Computed values

With r2SCAN, we obtain for a Ga atom (bonded to 4 O; 3.15 Å from the defect) at an O vacancy holding two H (charge +2; as one H on metal and a hydroxyl; the missing O was bonded to 2 In, 1 Ga and 1 Zn; nearest metals Ga at 1.7 Å, Zn at 2.0 Å, In at 2.6 Å, In at 2.9 Å and Ga at 3.1 Å) in amorphous InGaZnO4 with a low mass density of 5.53 g cm⁻³ (remark: such values missed their lab check; a learned potential made the glass) a quadrupole coupling C_Q of ⁷¹Ga of -25.2 MHz and a field-gradient asymmetry η of 0.77. With r²SCAN+rVV10, we obtain for Be on In's site in zinc-blende InP (F-43m) a Bader charge of the Be atom (defect charge -1) of 1.61 e.